HSE06 gives a Sb_Se center in wurtzite cadmium selenide a dNN(Sb–Se) at q = +3 of 2.63 Å, an off-center displacement of Sb (charge state +3) of 2.32 Å, a dNN(Sb–Cd) at q = 0 of 2.73 Å and an off-center displacement of Sb (charge state 0) of 0.07 Å.
DD-RSH-CAM predicts that a Sb_W center in 2H-tungsten diselenide has a dNN(Sb–Se) at q = 0 of 2.61 Å, an off-center displacement of Sb (charge state 0) of 0.29 Å, a dNN(Sb–Se) at q = -1 of 2.62 Å, an off-center displacement of Sb (charge state -1) of 0.28 Å, a dNN(Sb–Se) at q = -2 of 2.66 Å and an off-center displacement of Sb (charge state -2) of 0.17 Å.
HSE06 predicts that Sb adatom on free-standing monolayer InSe (remark: lacks dispersion, which matters here; such sites, shapes and spins missed their lab check) has a minimum Sb–Se distance for defect charge 0 of 4.00 Å, a height of the Sb atom above the outermost atomic plane (q = 0) of 3.25 Å and a Bader charge on Sb (q = 0) of 0.03 e.
r2SCAN+rVV10 predicts that a Sb_Se center in arsenic triselenide (space group C2/m, No. 12) (4i lattice site, nearest-neighbour shell of 3 As atoms, mean separation 2.58 Å) has a dNN(Sb–Se) at q = +3 of 2.60 Å, an off-center displacement of Sb (charge state +3) of 1.72 Å, a dNN(Sb–Se) at q = +1 of 2.57 Å, an off-center displacement of Sb (charge state +1) of 0.84 Å, a dNN(Sb–As) at q = -1 of 2.70 Å and an off-center displacement of Sb (charge state -1) of 0.33 Å.
DD-RSH-CAM gives a Sb_Mo center in 2H-molybdenum diselenide a dNN(Sb–Se) at q = +1 of 2.64 Å, an off-center displacement of Sb (charge state +1) of 0.06 Å, a dNN(Sb–Se) at q = 0 of 2.61 Å, an off-center displacement of Sb (charge state 0) of 0.18 Å, a dNN(Sb–Se) at q = -1 of 2.61 Å and an off-center displacement of Sb (charge state -1) of 0.23 Å.